Simulation summary

Within DFT (r2SCAN), ZnRu₂V (space group Immm) is found to have a K0 of 250 GPa.

Within MACE-MPA-0 (machine-learned potential), Ba3EuTi4O10 (space group I4/mmm) is found to have a K0 of 116 GPa.